Calculated properties

We ran r2SCAN on monoclinic Hf2MgS4(001) in C2/m (5.5 Å thin film) and found that its vacuum work function is 5.34 eV.
When monoclinic ordered Hf0.5Ti1.5MoC2N in C2 is calculated with r2SCAN, the average bond length from Hf to its 6 closest atoms is 2.219 Å and the average bond length from Ti to its 6 closest atoms is 2.162 Å.
When orthorhombic SScTe in Cmcm is calculated with TM, the electronic DOS in a window of about ±0.4 eV centered on the Fermi energy is 0.290 states/eV per atom.
We ran vdW-DF2 on monoclinic In7Pt4Rh2Sn in Pm and found that its electronic DOS in a window of about ±0.4 eV centered on the Fermi energy is 0.493 states/eV per atom.
When a neutral Ir vacancy defect (VIr) in tetragonal Al2Fe2IrRhTi2 in P-4m2 (supercell size: 32 atoms) is calculated with PBEsol+DMFT, the largest paramagnetic-state d-shell local moment at long times is 0.365 μB and the max. instantaneous d moment is 1.732 μB.
When substitutional H on the N site (HN) in trigonal molybdenum mononitride in P3m1 (substitution level 1/18) is calculated with HISS, the electronic DOS in a window of about ±0.4 eV centered on the Fermi energy is 0.391 states/eV per atom.
We ran LDA on monoclinic GaI4Y in C2/m and found that its orientationally averaged effective hole mass (harmonic average) is 0.505 m₀, its modulus of rigidity (Hill average) is 9.95 GPa, its VRH-averaged elastic modulus E is 25.18 GPa and its Voigt-Reuss-Hill Poisson ratio ν_VRH is 0.265.
When a neutral Rh antisite on the Si site (RhSi) in tetragonal Rh5SiZr in P4/mmm (supercell size: 28 atoms) is calculated with HSE12, the electronic DOS in a window of about ±0.4 eV centered on the Fermi energy is 0.572 states/eV per atom.
When substitutional Sr on the Rb site (SrRb) in rhombohedral Br6LaRbTl2 in R3 (substitution level 1/4) is calculated with r2SCAN, the substitution energy is 0.67 eV.
We ran r2SCAN on Ag substituting for Mg (site 3 of 4) in Mg4Zn3O7 in R3m (8.33% Ag) and found that its calculated largest eigenvalue gap in the neighborhood of the Fermi level is 1.693 eV and its calculated electronic gap between occupied and empty levels is 0.343 eV.
When triclinic CdCs2GeOS3 in P1 is calculated with MACE-MPA-0 (machine-learned potential), the heat of formation is -1.03 eV per atom.
We ran PET-OMat-S (machine-learned potential) on Pb3CdSnTe5 in Cm and found that its bulk modulus B_0 is 38 GPa.
When a neutral N vacancy defect (Va_{N}) (site 1 of 2) in orthorhombic N3Sr3V in Cmcm (28-atom cell, chemical potentials of the pure elements) is calculated with PBEsol, the formation enthalpy is 3.85 eV.
When monoclinic C2CeCo(010) in Cc (7.8 Å thin film) is calculated with HISS (remark: doubtful: this k-mesh is coarse for a metal), the vacuum work function is 2.88 eV.
When tetragonal PtV7(100) in I4/mmm (6.3 Å thin film) is calculated with PBEsol, the electronic DOS in a window of about ±0.2 eV centered on the Fermi energy is 1.387 states/eV per atom.
We ran r2SCAN on tetragonal Be2PbSb4Sn in I-4 and found that its cell volume per atom is 28.8 Å³ per atom.
When orthorhombic Gd2O5Zr(001) in Cmcm (5.4 Å thin film) is calculated with rigid-ion Morse (force field), the surface energy σ is 1.10 J/m².
We ran PBEsol on substitutional Mg on the Ag site (MgAg) in tetragonal Ag2La5Sb in I4/mcm (substitution level 1/8) and found that its electronic DOS in a window of about ±0.4 eV centered on the Fermi energy is 1.294 states/eV per atom.
We ran rVV10 on a slab cut parallel to the (100) plane of CdK2SiTe4 (film thickness ~13 Å, plane indexed on the ordered lattice) and found that its valence band maximum below the vacuum level is 5.33 eV.
When CsCl-type AuTm is calculated with optPBE-vdW, the total magnetic moment per atom is 0.65 μB per atom.
When a neutral Se vacancy defect (VSe) in a sheet of PdPtSeTe3 (24-atom cell, chemical potentials of the pure elements) is calculated with rVV10 (remark: doubtful), the formation enthalpy is 0.56 eV.
When tetragonal CuGa2Ru(110) in P4/mmm (4.4 Å thin film) is calculated with PBEsol, the vacuum work function is 4.75 eV.
When monoclinic Ge2NiZr2 in C2/m is calculated with SG4, the electronic DOS in a window of about ±0.2 eV centered on the Fermi energy is 0.551 states/eV per atom.
When orthorhombic AsBa2BiHg(110) in Cmc21 (9.2 Å thin film) is calculated with PBEsol, the valence band maximum below the vacuum level is 2.66 eV.